Computed values

gaseous GeCl3(hfac), name: trichloro(hexafluoroacetylacetonato)germane by binary-encounter-Bethe (BEB) theory on Hartree-Fock orbitals with an ωB97M-V threshold (remark: this method missed its lab check) => maximum total ionisation cross section by electron impact 24.9 Å²